First-principles data

Within rev-vdW-DF2, an ordered monolayer of the alcohol C8H18O (R-OH → RO* + ½ H2, R = octyl) on bare Ta(110) surface (4.35 molecules/nm², 1 per cell) is found to have a n(gauche) for the tail bonds of 0 per cell, a number of adsorbate–surface bonds averaged over the molecules of 3 per molecule and an average distance from the adsorbate's O to the surface Ta atoms it is bonded to of 2.22 Å.